Within r2SCAN ΔSCF on r2SCAN+rVV10 geometries, an N atom (bonded to 2 C, and to Al of the surface) of intact adsorbed pyridine on clean α-Al2O3(0001) slab (0.73 nm⁻² coverage) (remark: less sure, as electrons probably drifted into a level that the hole pulls down) is found to have a BE(N 1s) relative to E_vac of the surface prior to adsorption (single-line experimental calibration) of 405.99 eV.

A surface N atom (bonded to 5 Ti, and to Al of the adsorbate; 0.1 Å above the adsorbate-free surface's top heavy atom) beside intact adsorbed AlMe2(OiPr) on clean TiN(100) surface (0.86 nm⁻² coverage) was studied in RPBE ΔSCF on r2SCAN+rVV10 geometries (remark: its lab check passed, but had no case like this), where its N 1s core-level binding energy (CLBE, Fermi-level reference, aligned to one measured peak) equals 397.13 eV and its N 1s CLS relative to the substrate component equals -0.09 eV.

Within PBEsol ΔSCF on r2SCAN+rVV10 geometries, an N atom (in C10H24MoN3; bonded to 2 C and Mo, and to Hf of the surface) of the adsorbed product of the step O-H* + Mo(NtBu)2(NMe2)2 → O-Mo(NtBu)2(NMe2)* + HNMe2 on (-111)-oriented monoclinic HfO2 after surface hydroxylation (2.3 × 10¹⁴ terminal and 2.3 × 10¹⁴ bridging OH groups/cm²) (0.76 nm⁻² coverage) (remark: its lab check passed, but had no case like this; the product may have lower forms) is found to have a BE(N 1s) relative to E_vac of the surface prior to adsorption (single-line experimental calibration) of 403.45 eV.

Within HSE06 ΔSCF on r2SCAN+rVV10 geometries, a surface N atom (bonded to 2 Si, and to C of the adsorbate; 0.3 Å below the adsorbate-free surface's top heavy atom) beside intact adsorbed acetic acid on adsorbate-free β-Si3N4(0001) (0.67 nm⁻² coverage) (remark: its lab check passed, but had no case like this; the surface is metastable, as it has a lower form; at best metastable, as a reacted form is lower) is found to have a BE(N 1s) relative to E_vac of the surface prior to adsorption (single-line experimental calibration) of 403.87 eV and a N 1s CLS relative to the substrate component of 1.21 eV.